First-principles data

We ran DFT-HSE06 on monoclinic AgP$_{2}$SmZn [P2/m] (remark: 4f moments left out) and found that its net magnetic moment μ is 0.0 μB per atom.
When cubic CCo$_{3}$Nb$_{3}$ [Fd$\bar{3}$m] is calculated with DFT-PBEsol, the net magnetic moment μ is 0.2 μB per atom.